Calculated properties

Formula; Space group; Case; Theory; Electron work function [eV]
MoSeTe; P21/m, monoclinic; isolated sheet, 1 layer; DFT (LDA); 4.94